Computed values

Crystal; Space group; Method; Mean density of states in a window of roughly ±0.4 eV centred on EF [states/eV per atom]
S2 Se1 Si1 Y4; P2/m; DFT-r2SCAN; 0.321